With harmonic transition-state theory on rev-vdW-DF2, we obtain for the abstraction of one CH3CH(CH2)CH3 ligand from Al(CH3CH(CH2)CH3)3Cl* by Rh(CO)2* to yield Al(CH3CH(CH2)CH3)2Cl* and Rh(CH3CH(CH2)CH3)(CO)2* on Al/Rh-terminated RhAl(110) (remark: this method missed its lab check on barriers) a log10 of the forward rate constant in s⁻¹ (200 °C, per site at unit coverages) of 5.0, a log10 of the forward rate constant in s⁻¹ (300 °C, per site at unit coverages) of 6.3 and a log10 of the forward rate constant in s⁻¹ (400 °C, per site at unit coverages) of 7.2.

Calculations on the reaction MoCl5 → MoCl4* + Cl* at a full inhibitor layer of 1,2,4-triazole (bound by triazole → C2H3N3*; 2.6 per nm²) on bare Mo(110) (1.54 nm² cell, gas at 10 Pa) with transition-state theory on r²SCAN+rVV10 (remark: not checked against measurements; an upper limit; with estimated vibrations) yield a log10 of the net rate per site in s⁻¹, ignoring competing reactions (250 °C) of 4.1, a log10 of the net rate per site in s⁻¹, ignoring competing reactions (400 °C) of 4.1 and a log10 of the net rate per site in s⁻¹, ignoring competing reactions (550 °C) of 4.0.